According to r²SCAN, an O atom (neighbours Ga at 1.88 Å (which has 4 O), Zn at 1.99 Å (4 O), Zn at 2.01 Å (4 O), Zn at 2.02 Å (4 O); 2.99 Å from the defect) at an O vacancy holding one H (charge +1; as H on metal; the missing O was bonded to 2 Ga and 1 Zn; nearest metals Ga at 1.8 Å, Zn at 2.2 Å, Ga at 2.9 Å, Zn at 3.1 Å and Zn at 3.2 Å) in amorphous InGaZnO_x (In/Ga/Zn molar ratio 1/1/2) (remark: such values missed their lab check; a learned potential made the glass; includes a lasting rearrangement of the glass) has a ¹⁷O QCC (C_Q) of -2.98 MHz and a quadrupolar asymmetry of 0.45.

At the r²SCAN level, an O atom (bonded to 1 In, 1 Ga and 1 Zn; 2.98 Å from the defect) (the higher in coupling of 2 such) at an O vacancy (charge 0; the missing O was bonded to 3 In and 1 Zn; nearest metals Zn at 1.9 Å, In at 1.9 Å, In at 2.1 Å, In at 2.3 Å and Ga at 3.3 Å) in amorphous InGaZnO_x (In/Ga/Zn molar ratio 2/1/3) (remark: such values missed their lab check; a learned potential made the glass) shows a ¹⁷O QCC (C_Q) of 5.03 MHz and a quadrupolar asymmetry of 0.61.